Simulation summary

hexagonal BaAuCd [No. 194] by r2SCAN → energy of formation -0.61 eV per atom
orthorhombic RbPd2I4 [No. 47] by r2SCAN+rVV10 → energy of formation -0.52 eV per atom
hexagonal RhSb [No. 194] by PBE → energy of formation -0.45 eV per atom
monoclinic NaCuV2O6 [No. 15] by r2SCAN → energy of formation -2.21 eV per atom
hexagonal Ca2Ir9B6 [No. 191] by r2SCAN → energy of formation -0.52 eV per atom
cubic LaLuSe2 [No. 227] by r2SCAN → energy of formation -2.02 eV per atom
tetragonal BaFeAsH [No. 129] by r2SCAN → energy of formation -0.68 eV per atom
hexagonal ThCo4B [No. 191] by r2SCAN → energy of formation -0.20 eV per atom
tetragonal ZrGeO4 [No. 88] by r2SCAN → energy of formation -2.80 eV per atom
K2MnPdF6 [P4/mmm] by r2SCAN+U → energy of formation -2.58 eV per atom
trigonal SrCaIn4P4 [No. 164] by HSEsol → energy of formation -0.71 eV per atom
tetragonal PtTeBr [No. 131] by r2SCAN+rVV10 → energy of formation -0.43 eV per atom
La3Rh3As4 [I-43d] by r2SCAN → energy of formation -1.03 eV per atom
orthorhombic V2CrReB4 [No. 25] by PBE → energy of formation -0.63 eV per atom
monoclinic K5IO6 [No. 12] by r2SCAN → energy of formation -1.37 eV per atom
tetragonal TaNbB2 [No. 109] by PBE → energy of formation -0.79 eV per atom
monoclinic AgAsSe2 [No. 9] by r2SCAN → energy of formation -0.13 eV per atom [experiment: AgAsSe2 (phase not stated): formation enthalpy = -54.4 kJ/mol (298 K, EMF)]
monoclinic LiMnMo2O8 [No. 12] by r2SCAN+U → energy of formation -2.01 eV per atom
BaAg2Sb4 [Fddd] by r2SCAN → energy of formation -0.32 eV per atom
tetragonal TaVRe [No. 107] by r2SCAN → energy of formation -0.37 eV per atom
tetragonal CuCr2TeSe2Cl [No. 76] by r2SCAN → energy of formation -0.73 eV per atom
LiAlSn [P63mc] by PBE → energy of formation -0.18 eV per atom
orthorhombic Fe3VO6 [No. 33] by r2SCAN+U+rVV10 → energy of formation -1.89 eV per atom
tetragonal LiCo2Se2 [No. 115] by r2SCAN → energy of formation -0.49 eV per atom
rhombohedral LaPt5Bi [No. 166], ISPIN = 1 by r2SCAN → energy of formation -0.68 eV per atom
Cs2HBr [P4/mmm] by r2SCAN+rVV10 → energy of formation -1.15 eV per atom
trigonal LaO [No. 164] by PBE → energy of formation -2.76 eV per atom
trigonal ZrNbAlC [No. 164] by r2SCAN → energy of formation -0.65 eV per atom
tetragonal Y4Cu3O4Se4 [No. 111] by PBE → energy of formation -2.09 eV per atom
rhombohedral Ge2H2O3 [No. 148] by r2SCAN+D4 → energy of formation -1.10 eV per atom
trigonal Re2Ru5B13 [No. 156] by r2SCAN → energy of formation -0.37 eV per atom
tetragonal Sr2MnRuO6 [No. 124] by r2SCAN+U → energy of formation -2.34 eV per atom